Within r²SCAN+rVV10, MoSc6O12 [R-3, no. 148] is found to have a calculated largest eigenvalue gap in the neighborhood of the Fermi level of 2.954 eV and a calculated HOMO-LUMO gap of 2.954 eV.